Computed values

Compound & Space group & Case & Functional & Remark & Substitution energy [eV] \\
\hline
Al2NP & R-3m & point defect Ge_P, on 1 of 7 sublattice sites & PBE+D3(BJ) & doubtful: it includes the strain energy of another functional's geometry & 1.09 \\
theta-Al2O3 & - & point defect Ce_Al (4-fold site), on 1 of 12 sublattice sites & r2SCAN & doubtful: it includes the strain energy of another functional's geometry & 2.04 \\